At the DFT-LDA level, TaCo4Cu intermetallic (No. 216) (+4.5% biaxial strain in the (001) plane, other dimensions held) (remark: doubtful) shows a net magnetic moment of 0.58 μB per atom.

According to hybrid DFT (HSE06), UAg2Si2 (uranium silver silicide) (No. 139) has a net magnetic moment of 0.59 μB per atom.

At the DFT-LDA level, Ni3Co4Al (P4/mmm) (on the lattice of Ti3Co4Al) shows a net magnetic moment of 0.95 μB per atom.

At the MS-PBEl level, CoMn (P3m1) shows a net magnetic moment of 0.89 μB per atom.

According to revTPSS, Cr3Fe5 (Cmmm) (remark: doubtful) has a net magnetic moment of 0.58 μB per atom.

At the hybrid DFT (HSE06) level, Co3Ni5 intermetallic (No. 119) shows a net magnetic moment of 1.23 μB per atom.

According to DFT (r2SCAN), Au2CoGeS4 (Pmn21) (spins ferromagnetic) has a net magnetic moment of 0.38 μB per atom.

At the DFT (r2SCAN) level, Sr4Hf3RuO12 (strontium hafnium ruthenium oxide) (No. 123) (on the lattice of Ba4Hf3RuO12) shows a net magnetic moment of 0.11 μB per atom.

According to r2SCAN+rVV10, Ba2SrFe3O9 (barium strontium iron oxide) (No. 164) (+0.75% shear strain between [11-20] and [1-100]) has a net magnetic moment of 0.80 μB per atom.

At the hybrid DFT (HSE06) level, CoNi3In2 intermetallic (No. 8) shows a net magnetic moment of 0.52 μB per atom.

At the OFR2 level, TiFe4In intermetallic (No. 216) (+2.4% biaxial strain in the (111) plane, other dimensions held) (remark: doubtful) shows a net magnetic moment of 1.11 μB per atom.

At the DFT (PBEsol) level, PtPdCo6Si4 (Pm) shows a net magnetic moment of 0.20 μB per atom.